Simulation summary

Within r2SCAN meta-GGA, amorphous Ga0.9Al0.1O1.5 on GaN (remark: a learned potential made the glass) is found to have a density of the insulating layer of 4.741 g/cc and a high-frequency dielectric constant of the insulator of 3.278.
Within r2SCAN+rVV10, the Sr2TiO4 (001) [I4/mmm]/TmOI (001) [P4/nmm] interface is found to have a separation work of 0.30 J m-2, a smallest cross-interface atomic separation of 3.62 Å and an interface dipole of 0.11 eV.
Within r2SCAN+rVV10 with HSE06 band edges, CdSe (110) [F-43m] deposited on RbTbS2 (10-14) [R-3m] (remark: 4f levels left out) is found to have a ΔE_v (film relative to the substrate) of 0.12 eV and a ΔE_c (film relative to the substrate) of -1.62 eV.
Fm-3m SnTe(110) on R3m BaTiO3(11-20) was studied in r2SCAN+rVV10, where its separation work equals 0.50 J m-2, its smallest cross-interface atomic separation equals 2.15 Å and its interface dipole equals 0.83 eV.
interstitial O at the PtSi(001)/Si(001) interface (0.84×10¹⁴ per cm²) was studied in r2SCAN meta-GGA (remark: another sort of site lies lower; an idealized interface; this method failed its lab check), where its segregation energy from bulk Si equals -1.22 eV, its ΔE_seg (PtSi bulk → interface) equals -2.79 eV and its partition energy in PtSi relative to Si equals 1.57 eV.
YScO3 (100) [Pnma] deposited on PbTiO3 (110) [Pm-3m] was studied in r2SCAN+rVV10 with HSE06 band edges, where its ΔE_v (film relative to the substrate) equals -0.85 eV and its ΔE_c (film relative to the substrate) equals 2.75 eV.
C2/m TaAs2(20-1) on Cmcm KCuO2(010) was studied in r2SCAN+rVV10 (remark: this method failed a lab check: work of separation), where its separation work equals 0.29 J m-2.
F as an interstitial at the interface of NiSi(100) on Si(111) (1.3×10¹⁴ per cm²) was studied in HSE06 hybrid DFT (remark: another sort of site lies lower; an idealized interface; the same calculation in r2SCAN failed its lab check), where its Schottky barrier height change for electrons relative to the clean interface equals 0.07 eV.